DFT results

Calculations on vanadium incorporated on the Zn sublattice in wurtzite ZnO (ground-state structure at each charge state q) with HSE06 (remark: not checked against measurements) yield an Ω$_{rel}$ for q = +3 with E$_{F}$ at the valence-band maximum of 15.2 Å³, a relaxation volume in charge state +3 with the Fermi level at the conduction band minimum of 23.0 Å³, a formation energy shift per percent of tensile biaxial (001) strain, q = +3, at E$_{F}$ = E$_{V}$ of -197 meV/% and a first derivative of the defect formation energy with respect to tensile strain, [100] uniaxial stress, q = +3, Fermi level pinned at the top of the valence band of -55 meV/%.
Calculations on the aqueous cleavage of the Si-C bond of Si(OH)3-CH2Si(OH)3 (a cluster model of SiC or SiCO) by HF (3 further explicit waters, etchant at 1 mol/L, associative path) with PBE0-D3(BJ)/SMD//B3LYP-D4 (remark: this method missed its lab check) yield a Gibbs energy change ΔG for forming the prereaction complex from the separated reactants at 25 °C of 14.0 kJ/mol, an activation free energy ΔG‡ from the isolated reactants to TS1 at 25 °C (H transfer with formation of the Si-F bond) of 70.9 kJ/mol, a relative Gibbs energy of the intermediate adduct (25 °C, separated reactants taken as zero) of 56.4 kJ/mol, a ΔG‡ of TS2 for Si–C cleavage with 3 H transfers at 25 °C, measured from the separated reactants of 141.7 kJ/mol and a relative free energy of the product complex (PC) at 25 °C, with the sum of the isolated reactants set to zero of -84.6 kJ/mol.
Calculations on the reaction O-Ta(NMe2)4* + OH → O-Ta(NMe2)3(OH)* + NMe2 (ligand's substitution by a radical; following O-H* + Ta(NMe2)5 → O-Ta(NMe2)4* + HNMe2; the grafted Ta is bonded to one O of the surface) on SiO$_{2}$(101) surface (α-cristobalite) bearing 4.9 OH/nm² as single silanols (lateral cell area of 1.63 nm²) with r2SCAN+rVV10 yield a ZPE(separated products) − ZPE(separated reactants) of 0.02 eV.
With BEEF-vdW on rescaled rev-vdW-DF2 geometries, we obtain for atomic B on the TiN(100) surface (lowest-energy site at a coverage of 1.4 B/nm²) (remark: the same calculation in rev-vdW-DF2 missed its lab check on pure metals) an energy change on dissociating gaseous BH$_{3}$ into one B adatom and 3/2 H$_{2}$(g) (negative if energy is released) of 0.86 eV.
Calculations on Ge incorporated on the Zn sublattice (Ge$_{\mathrm{Zn}}$) in zinc blende ZnSe (ground-state structure at each charge state q) with HSE06 (remark: not checked against measurements) yield a defect relaxation volume for q = 0 of 15.7 Å³, a strain derivative of the formation energy in charge state 0 under tensile biaxial strain in the (001) plane of -52 meV/% and a dE_f/dε (uniaxial stress ∥ [110], tensile ε > 0, q = 0) of -26 meV/%.
With r2SCAN, we obtain for the bound He–vacancy pair, with the vacancy on the Ti site, in hexagonal Ti$_{5}$Si$_{3}$ [P6$_{3}$/mcm] (energetically preferred Ti site, 8 Ti and 6 Si in the coordination shell of He) (remark: rough, from a coarse k-mesh) an Ω$_{rel}$ of -2.1 Å³.
Calculations on the reaction Ga(C2H5)3(g) + H* → Ga(C2H5)2* + C2H6(g) (exchange with a surface group; the molecule's C atom bonds to the surface group's H atom, and the rest of the molecule stays on the surface) at a surface N atom on H-covered InN(000$\bar{1}$) surface (H on 3 of every 4 surface atoms, 1.30 nm² slab cell) with r2SCAN+rVV10 yield a zero-point correction to E$_{a}$ from the adsorbed state of -0.13 eV, a ZPE(TS) − ZPE(separated reactants) of -0.12 eV, a zero-point vibrational energy (ZPVE) correction to the adsorption energy of the reactant before it reacts of 0.01 eV and a ZPE(separated products) − ZPE(separated reactants) of -0.02 eV.
Calculations on an O atom (bonded to 1 In and 3 Zn at 1.98 to 2.15 Å) in amorphous In-Ga-Zn oxide (In:Ga:Zn = 1:3:6) (defect-free, quenched sample 8) with r2SCAN (remark: such values missed their lab check; a learned potential made the glass) yield a ¹⁷O quadrupole coupling C_Q (eQV_zz/h) of 1.88 MHz and an EFG asymmetry parameter η of 0.88.
Calculations on an O atom (neighbours Ga at 1.81 Å (which has 4 O), Ga at 1.92 Å (5 O), In at 2.12 Å (6 O)) in amorphous In-Ga-Zn-O (In:Ga:Zn = 2:3:1) (defect-free, melt-quenched sample 1, broadened by 1 eV, energy scale aligned to the experimental peak of ZnO) with r2SCAN with half a core hole (remark: not checked against measurements; a learned potential made the glass) yield an O K-edge absorption cross section at the 1st of 2 peaks of 1.18 Mb and a cross section at the 2nd of 2 maxima in the O K-edge NEXAFS of 0.45 Mb.
With LC-ωPBE + transition-state theory with a kT/h prefactor, we obtain for Si DB with Si_2O backbonding near the HfSiO$_{4}$/Si(001) interface (0.7 Å into the Si from interface 1, the upper (001) face of Si against HfSiO4, total charge 0, reaction: Si• + H2O → Si-OH + H) (remark: one path at one site in one model; the released atom ends up bonded, not free; more than one step, with one saddle converged; not checked against measurements) a log10(k$_{rev}$/s⁻¹) with zero-point energy correction at 125 °C of -2.8 and a log10(k$_{rev}$/s⁻¹) with zero-point energy correction at 400 °C of 3.8.
Calculations on Si DB with Si_2O backbonding near the Al$_{2}$O$_{3}$/Si(001) interface (0.6 Å into the Si from interface 2, the lower (001) face of Si against Al2O3, total charge 0, reaction: Si• + HF → Si-F + H) with r2SCAN+rVV10 + transition-state theory with a kT/h prefactor (remark: one path at one site in one model; the released atom ends up bonded, not free; an end point may not be fully relaxed; more than one step, with one saddle converged; not checked against measurements) yield a log10(k$_{rev}$/s⁻¹) with zero-point energy correction at 125 °C of -8.8 and a log10(k$_{rev}$/s⁻¹) with zero-point energy correction at 400 °C of 0.3.
With r2SCAN, we obtain for Co incorporated on the Si sublattice (Co$_{\mathrm{Si}}$) in 3C-SiC (total magnetic moment 3 μB for q = 0 and 4 μB for q = -1, metastable configuration at q = 0) (remark: a lower electronic state was found; the spin is unsure; this method missed its lab check) an acceptor ionization energy (0/-1) of 0.91 eV and an E$_{c}$ − ε(0/-1) of 0.82 eV.
Calculations on randomly distributed substitutional Co on Ti sites in orthorhombic TiSi$_{2}$ [Fddd] (9% of Ti sites, equivalent to 2.9 per 100 total lattice sites) with r2SCAN on PBEsol geometries yield an estimated relative weight of Ti states in the Fermi-level PDOS of 69 %, an estimated relative weight of Si states in the Fermi-level PDOS of 17 % and an estimated relative weight of Co states in the Fermi-level PDOS of 14 %.
With optB88-vdW//rev-vdW-DF2, we obtain for the bond scission of adsorbed CHCHCHCHCHCHO that gives CHCHCCHCHCHO* and H* on rhodium (100) (remark: the same calculation in rev-vdW-DF2 missed its lab check) a transition-state energy relative to the adsorbed reactant of 0.60 eV.
With PBEsol on HSE06 geometries, we obtain for an O vacancy with 2 N in place of 2 O beside it (charge +6; 0.1 Å into the amorphous Al2O3 from the interface; nearest its centre are N at 0.4 Å, N at 0.9 Å and Al at 2.3 Å) in a stack of bilayer of a-Al$_{2}$O$_{3}$ on top of a-InGaZnO$_{4}$ (remark: atoms' shifts narrowly missed their lab check; one small model of the interface; includes a wider rearrangement of the stack; an unsure alignment; atoms move off their sites) a defect-induced ΔE$_{B}$(O 1s) (initial state, one atom 3.1 Å from the defect center, lower of 2 distinct values there) of 1.22 eV, a defect-induced initial-state O 1s binding-energy shift for one atom 3.1 Å from the defect center (higher-valued of 2 site types at that distance) of 1.32 eV, an initial-state shift in the 2p binding energy of one aluminum atom caused by the defect centered 3.3 Å away of 0.69 eV, an initial-state shift in the 3d binding energy of one indium atom caused by the defect centered 3.3 Å away of 0.74 eV, a defect-induced ΔE$_{B}$(O 1s) (initial state, one atom 3.5 Å from the defect center, lower of 2 distinct values there) of 1.61 eV and a defect-induced initial-state O 1s binding-energy shift for one atom 3.5 Å from the defect center (higher-valued of 2 site types at that distance) of 1.76 eV.
With r2SCAN+rVV10, we obtain for the band of the bend of OH bonded to three Al (the higher in wavenumber of 2 such; 3 modes per cell) at the reacting site before the step O-H* + SiMe3(NMe2) → O-SiMe3* + HNMe2 on (1$\bar{1}$02)-oriented α-Al$_{2}$O$_{3}$ with a hydroxylated surface (4.1 terminal and 4.1 bridging OH sites/nm²) (A$_{cell}$ = 1.2 nm²) (remark: such values missed their lab check in r2SCAN+rVV10) a harmonic vibrational frequency (intensity-weighted average) of 1229 cm⁻¹ and a harmonic frequency with H replaced by D of 905 cm⁻¹.
With PBEsol, we obtain for a vacancy–S defect pair (V$_{\mathrm{O}}$–S$_{\mathrm{O}}$) in zircon-type HfSiO$_{4}$ (ground-state configuration along the migration path) (remark: not checked against measurements) a lowest diagonal component of the elastic dipole tensor in its principal axes, for charge state +2 and a Fermi level at the valence band edge (positive if it swells the crystal) of 2.9 eV, an elastic dipole tensor, middle principal component, q = +2, E$_{F}$ at VBM, positive if the defect expands the lattice of 11.8 eV and a P$_{1}$ in the +2 charge state for E$_{F}$ = E$_{v}$ (elastic dipole principal values ordered P$_{1}$ ≥ P$_{2}$ ≥ P$_{3}$, positive for dilatation of the crystal) of 19.2 eV.
Calculations on C on Al's site in wurtzite AlN [P63mc] (net spin 1 μB at charge -2 and 0 μB at charge -3, in a metastable form at charge -2) with DD-r2SCAN (remark: one charge is never the lowest (negative U); such values missed their lab check) yield a vertical emission energy for radiative capture of an electron by the defect in charge state -2 of 0.32 eV, a vertical photoionization energy for electron emission from charge state -3 of 2.47 eV, a vertical emission energy for radiative hole capture at charge state -3 of 4.17 eV and a Franck-Condon photoionization energy for hole release from charge -2 of 6.32 eV.
Calculations on the gas-phase dissociation SbCl2(NEtMe) → SbCl(NEtMe) + Cl with B2GP-PLYP-D3(BJ)//ωB97X-D3(BJ) (remark: not checked against measurements) yield a BDE(0 K) of 3.47 eV.
With r2SCAN+rVV10, we obtain for the band of the symmetric C-H stretch of CH3 bonded to N (the lower in wavenumber of 2 such; 2 modes per cell) at the reacting site after the step Ge-H* + Hf(NEtMe)4 → Ge-Hf(NEtMe)3* + HNEtMe on dimerized Ge(100) slab (2×1 reconstruction, one terminal H per dimer atom) (A$_{cell}$ = 1.3 nm²) (remark: the product may have lower forms) a harmonic vibrational wavenumber for light polarised along the surface normal of 2902 cm⁻¹ and a harmonic IR band position for light polarized parallel to the surface of 2907 cm⁻¹.
Calculations on a Ga atom (bonded to 4 O; to 5 O without the defect; 2.26 Å from the defect) at an O vacancy (charge 0; the missing O was bonded to 1 In and 2 Ga; nearest metals Ga at 1.5 Å, In at 1.8 Å, Ga at 2.3 Å, Ga at 3.2 Å and Ga at 3.4 Å) in amorphous In-Ga oxide (In:Ga = 1:5) with HSE06 on r2SCAN geometries (remark: such values missed their lab check; a learned potential made the glass) yield a ⁷¹Ga quadrupole coupling constant (C_Q) of 23.4 MHz.
Calculations on dissociation of adsorbed Hf(CH$_{3}$NCH$_{2}$) into adsorbed Hf and adsorbed CH$_{3}$NCH$_{2}$ on Si-terminated HfSi(210) (axes b < c < a) with harmonic transition-state theory on rev-vdW-DF2 (remark: this method missed its lab check on barriers; the saddle has no imaginary mode on a rigid slab) yield a log10(k$_{f}$/s⁻¹) at 200 °C of -1.5, a log10(k$_{f}$/s⁻¹) at 300 °C of 0.9, a log10(k$_{f}$/s⁻¹) at 400 °C of 2.5 and a log10 of the reverse rate constant in s⁻¹ at 300 °C, per site at unit coverages of 10.9.
Calculations on a shorted capacitor of polar (Pca21) Hf0.5Zr0.5O2 (001) on Ti-ended TiN(111) and under Au(111) (8 cation planes thick, ordered alloy, rock-salt TiN and fcc Au strained to fit the film, abrupt single-domain model, polarization counted from cubic fluorite, polarized away from the top interface) with PBEsol with a finer k-mesh on r2SCAN+rVV10 geometries (remark: the same calculation in HSE06 missed its lab check; the film became distorted at an interface) yield an electron injection barrier at the electrode from which the polarization points away of 2.10 eV, an E$_{C}$ − E$_{F}$ at the interface that the polarisation points towards of 0.27 eV, a hole Schottky barrier height with polarization pointing away from the interface of 1.96 eV and a hole barrier Φ$_{h}$ at the interface with positive bound polarization charge of 3.79 eV.
With RPBE//rev-vdW-DF2, we obtain for the Al(CH$_{3}$)$_{2}$Cl/Al$_{3}$Sc(111) adsorption system (Al/Sc-terminated, 4.3 N(CH$_{3}$)$_{2}$/nm² preadsorbed) (lateral cell area: 1.16 nm²) (remark: the same calculation in rev-vdW-DF2 missed its lab check on clean surfaces; the surface itself rearranges; the layer rearranges into a higher form than its reference, and a lower one may exist; an adsorbed state may be short-lived) a binding energy to the surface (negative if bound) of 0.28 eV and a shift in adsorption energy vs. the clean surface (positive if weaker) of 0.87 eV.